Simulation summary

* gaseous InO2⁻, singlet, anion of: indium dioxide: ωB97X-D3(BJ) In partial atomic charge (Hirshfeld) 0.40 e, Hirshfeld partial charge on each oxygen atom -0.70 e
* clean Si(001) 2×1, reaction GeH4(g) → GeH3* + H* (dissociative adsorption) at neighbouring atoms of two dimers in one row (bare Si and bare Si), 2.36 nm² cell: rev-vdW-DF2//r2SCAN+rVV10 (remark: r2SCAN+rVV10 missed its lab check on barriers) barrier height referenced to the adsorbed state 0.31 eV, TS energy vs. separated reactants -0.09 eV
* hexafluoroacetylacetone (enol) adsorbed on fluorinated wurtzite ZnO(10-10), with 11.9 F per nm², coverage 0.75 per nm², intact: ωB97M-V//r2SCAN+rVV10 (remark: not checked against measurements; the surface is metastable, as it has a lower form; at best metastable, as a reacted form is lower in r2SCAN+rVV10; a bond of the surface opens) adsorption energy E_ads (negative = exothermic) -0.95 eV
* a-Ga-Zn-O (cation ratio Ga:Zn = 1:2), Zn atom (bonded to 3 O and 1 H; to 4 O without the defect; 1.71 Å from the defect) at an O vacancy holding one H (charge +1; as H on metal; the missing O was bonded to 1 Ga and 3 Zn; nearest metals Ga at 1.8 Å, Zn at 1.9 Å, Zn at 2.4 Å, Zn at 3.0 Å and Zn at 3.2 Å): r²SCAN (remark: such values missed their lab check; a learned potential made the glass) ⁶⁷Zn quadrupolar coupling constant C_Q -31.6 MHz, ηQ 0.58
* gaseous AlMe(CF3)⁻, singlet, anion of: methyl(trifluoromethyl)aluminium: ωB97X-D3(BJ) Al partial atomic charge (Hirshfeld) -0.15 e, charge on the methyl ligand from Hirshfeld population analysis -0.37 e, total Hirshfeld charge of the CF₃ fragment -0.48 e
* bare CoSi2(111), ending in a Si-Co-Si trilayer, O atom (in C5O5W; bonded to C; one of 5 alike) of reacted W(CO)6 (split into C5O5W (on Co and Si) and CO (on Co)), coverage 0.91 per nm²: r2SCAN ΔSCF on r2SCAN+rVV10 geometries (remark: its lab check passed, but had no case like this; other products may be lower; a charge-transfer final state, so the main line may lie higher) O 1s core-electron binding energy (CEBE) from EF on a scale anchored to one measured line 532.42 eV
* low-density amorphous InGaZnO4 (5.24 g/cm³), nearest metal to an H on metal at an O vacancy holding one H (charge +1): HSE06 ΔSCF on r2SCAN geometries (remark: not checked against measurements; a learned potential made the glass; without the cell's charged background, about 0.2 eV higher per unit of positive charge; some sites include a lasting rearrangement of the glass) In 3d BE shift vs. the defect-free film's In mean (average of 4 In sites) 0.13 eV, In 3d binding energy minus its mean value in the defect-free film (minimum over 4 In sites) -0.07 eV, XPS binding-energy shift of In 3d from the indium average in the defect-free film (highest value among 4 sites where the probed atom is In) 0.41 eV
* Si vacancy near the SiO2/4H-SiC interface, with SiO2 on both polar faces, 0.7 Å into the 4H-SiC from interface 1, the Si face, (0001), of 4H-SiC against SiO2, at a site bonded to 3 C + 1 O: HISS (remark: one site in one model; the defect moves or rebonds away from this site; includes a wider rearrangement of the stack; not converged with the cell's size; the same calculation in HSE06 missed its lab check) 0/-2 CTL referenced to the 4H-SiC VBM 2.56 eV